Calculated properties

Crystal & Symmetry & System & Functional & Remark & Largest single-site spin moment (m$_{max}$) [μB] \\
\hline
TbVO4 & I41/amd & - & DFT-PBEsol & doubtful: the run may have ended in a false, metastable or unconverged electronic or spin state & 5.856 \\
Mn$_3$ZnF$_8$ & C222, no. 21 & - & r2SCAN+rVV10 & not the ground state & 4.441 \\
TlMo$_2$O$_2$Cl$_7$ & P-1, no. 2 & neutral Tl-on-Mo antisite defect (Tl$_\text{Mo}$) (5-fold site), 24-atom simulation cell & DFT-PBEsol & doubtful: the result may have an error that comes from the set-up or the analysis & 0.313 \\
FrVTe$_2$ & C2/c, no. 15 & - & r2SCAN+D3(BJ)-ATM & - & 2.099 \\